First-principles data

crystal  system  theory  remark  shortest bond from adsorbate H to surface Pt [angstrom]  largest change in C-H bond length on adsorption [angstrom]  largest change in Si-N bond length on adsorption [angstrom]
SiH2(NHtBu)2 adsorbed on bare Pt(111)  coverage 0.60 per nm², intact  r2SCAN+rVV10  at best metastable, as a reacted form is lower in r2SCAN+rVV10  2.04  0.034  0.011